Computed values

crystal	system	method	remark	initial-state adsorption energy ΔE_ads (negative if energetically favourable) [eV]	final-state energy with the by-product desorbed, referenced to the isolated reactants [eV]	reaction energy from isolated reactants to adsorbed products (before desorption) [eV]	desorption energy of the gas-phase product [eV]
α-cristobalite SiO2(101) surface with 4.9 single silanol groups/nm²	reaction O-H* + SnMe4 → O-SnMe3* + CH4 (first ligand exchange), slab area 1.63 nm² per cell	RPBE//r2SCAN+rVV10	not checked against measurements	0.27	-0.69	-0.54	-0.15